First-principles data

- Cd(0001) contact to ZrSe2 monolayer: r2SCAN+rVV10 ideal work of separation (unrelaxed) 0.588 J/m², monolayer–substrate separation 3.06 angstrom, WF of the contact 3.87 eV, change in vacuum level upon adsorption of the 2D material 1.17 eV
- WSi2(110) contact to BiOCl monolayer: r2SCAN+rVV10 (remark: the sheet didn't stay whole) ideal work of separation (unrelaxed) 0.516 J/m², monolayer–substrate separation 2.85 angstrom, WF of the contact 4.32 eV, change in vacuum level upon adsorption of the 2D material -0.0854 eV
- Nb2CS2 contact to MoSi2N4 monolayer: r2SCAN+rVV10 ideal work of separation (unrelaxed) 0.330 J/m², monolayer–substrate separation 3.26 angstrom, WF of the contact 5.77 eV, change in vacuum level upon adsorption of the 2D material -0.365 eV
- Nb2CS2 contact to HfSe2 monolayer: r2SCAN+rVV10 ideal work of separation (unrelaxed) 0.277 J/m², monolayer–substrate separation 3.32 angstrom, WF of the contact 5.79 eV, change in vacuum level upon adsorption of the 2D material -0.118 eV